DFT results

| Crystal | System | Functional | p contribution to the site's PAW-sphere spin magnetisation [electrons] |
|---|---|---|---|
| sapphire (Al<sub>2</sub>O<sub>3</sub>) | lanthanum-gallium pair (LaAl–GaAl), charge +2, spin 1, about C1 symmetry, nucleus: O with 3 Al at 1.86 to 1.95 Å, 1 O at 2.11 Å and 1 La at 2.23 Å, 5.31 Å from the atom with the most spin | HSE06 | 0.292 |